DFT results

Compound & Symmetry & System & Theory & Remark & Result \\
\hline
WPtCd & P4/nmm & +3% biaxial strain in the (001) plane, other dimensions held & LDA (VWN) & - & N(E) within ~0.2 eV of E$_F$ 0.542 states/eV per atom \\
trigonal SrLaAg$_2$Ga$_2$ & #164 & +2.4% uniaxial strain along [11-20] & HSE12 & without LO-TO splitting & highest phonon wavenumber at q = 0 (without LO–TO splitting) 156 cm-1 \\
cubic ZrRuSe & #216 & - & PET-OMat-S (machine-learned potential) & - & lowest zone-center optical phonon frequency (negative if imaginary) 174.7 cm-1 \\
WC-type RuB & - & - & optB88-vdW & without LO-TO splitting & highest phonon wavenumber at q = 0 (without LO–TO splitting) 519 cm-1 \\
hexagonal HfNiAs & #194 & - & HSE12s & without LO-TO splitting & highest phonon wavenumber at q = 0 (without LO–TO splitting) 340 cm-1 \\
tetragonal WSi & #129 & - & TPSS & - & N(E) within ~0.2 eV of E$_F$ 0.234 states/eV per atom; mean Fermi velocity ⟨v$_F$⟩ 4.833 10⁵ m/s \\
orthorhombic Ti$_2$VMoN$_2$ & #44 & -3% uniaxial strain along [001], other dimensions held & hybrid DFT (HSE06) & - & calculated energy gap 0.0 eV \\
ZnHg3SeTe3 & R3m & - & DFT (r2SCAN) & - & mass per unit volume 7.271 g cm⁻³; mean distance to the closest neighbouring atom 2.709 Å; cell parameter a 4.499 Å; c-axis lattice parameter 44.12 Å; average of the 4 shortest interatomic distances from the Zn site 2.696 Å \\
cubic VRh & #221 & - & MACE-MPA-0 (machine-learned potential) & without LO-TO splitting & highest phonon wavenumber at q = 0 (without LO–TO splitting) 111 cm-1 \\
monoclinic Rb$_2$NaInI$_4$ & #10 & - & TASK & - & average electron effective mass 0.69 mₑ \\
monoclinic Ca$_3$HfZr$_2$N$_6$ & #12 & - & AM05 & doubtful & average electron effective mass 0.25 mₑ \\
monoclinic Ca$_3$AlGa$_2$Si$_2$NbO$_{14}$ & #5 & -0.5% uniaxial strain along [100] & DFT-PBEsol & - & strain energy 0.104 meV/atom; σ$_{uniaxial}$ (tensile > 0) -0.540 GPa \\
tetragonal ordered Cs$_{0.5}$Na$_{0.5}$MgAs$_{0.75}$P$_{0.25}$ & #107 & - & SCAN+rVV10 & - & formation energy -0.7 eV atom⁻¹ \\
trigonal LiAu$_2$ZnAl & #156 & - & DFT-PBEsol & - & incompressibility 90 GPa \\
InB4As5 & Imm2 & - & r2SCAN+D3(BJ)-ATM & - & formation energy 0.0 eV atom⁻¹ \\
SrCuAsF & P4/nmm & +2.25% shear strain between [100] and [001] & PBEsol+D3(BJ) & - & calculated energy gap 0.0 eV \\